First-principles data

1. Hf7Rh2B11 (space group Pmmm): r²SCAN density 11.79 g/cm³, energy above competing phases 19 meV/atom, cohesive energy 7.21 eV/atom, states at Fermi level 0.19 per eV per atom
2. Au7Al4S10 (space group Ibam, orthorhombic): r²SCAN energy of formation -0.62 eV/atom